Computed values

| Crystal | Space group | Case | Functional | Result |
|---|---|---|---|---|
| LiAgF4 | P2_1/c, #14 | - | HSE06@PBE | calculated band gap 3.75 eV |
| ZrPt | - | film with its surfaces parallel to the (001) planes, ≈8 Å thick, Pt → Al substitution at the outermost Pt sites | GGA-PBEsol | work function 4.25 eV |
| TiVO4 | P-42_1m, #113 | (100) surface plane, t_film = 6.8 Å | GGA-PBEsol | surface energy 0.79 J/m² |
| CuPt-ordered In0.5Al0.5P | - | (11-20) surface plane, t_film = 4.0 Å | GGA-PBEsol | ionization potential 5.74 eV |